Simulation summary

We ran DFT (PBEsol) on LaLuO3 (P-6m2) and found that its hole mass (harmonic mean over directions) is 1.743 m_e, its shear modulus (Hill average) is 39.30 GPa, its Young's modulus (Hill average) is 105.4 GPa, its elastic constant C11 is 144.0 GPa and its elastic constant C12 is 94.36 GPa.
When Mg2Zn5STe6 (R3m) is calculated with DFT (r2SCAN), the hole mass (harmonic mean over directions) is 0.297 m_e.
When Mg2HgZn2Te5 (R3m) is calculated with DFT (PBEsol), the hole mass (harmonic mean over directions) is 0.194 m_e, the shear modulus (Hill average) is 15.24 GPa, the Young's modulus (Hill average) is 40.75 GPa, the elastic constant C11 is 65.40 GPa and the elastic constant C12 is 29.86 GPa.
We ran hybrid DFT (HSE06) on GaAl2InAs2PSb (Pm) and found that its hole mass (harmonic mean over directions) is 0.197 m_e and its energy of mixing from GaAl3As2PSb and GaIn3As2PSb in the Pm structure is -1.02 meV/atom.
When BaFeSO6 (P312) is calculated with TASK (remark: doubtful), the hole mass (harmonic mean over directions) is 3.794 m_e.
We ran LAK on CdPb2SeTe2 (I-4m2) (remark: doubtful) and found that its hole mass (harmonic mean over directions) is 1.225 m_e.
When Pb2ZrTiO6 (Cm) is calculated with DFT (r2SCAN), the hole mass (harmonic mean over directions) is 0.594 m_e.
We ran DFT (r2SCAN) on Cd3HgF8 (Pm) (remark: doubtful) and found that its hole mass (harmonic mean over directions) is 5.548 m_e.